Simulation summary

With HSE06@PBE, we obtain for Al4SeS3 (P3m1, No. 156) a calculated energy gap of 2.05 eV.

Calculations on Mg3CdF8 (Pmmm, No. 47) with PBEsol yield an average volume per atom of 12.1 Å^3/atom.

With LDA, we obtain for Co4InGa (P-6m2, No. 187) an electronic DOS in a window of about ±0.2 eV centered on the Fermi energy of 1.671 states/eV per atom, a spin polarisation near the Fermi level of -64.40 % and a maximum local spin moment of 1.312 μ_B.

With r2SCAN, we obtain for Cu2PdSn (P21/m, No. 11) an average volume per atom of 14.8 Å^3/atom.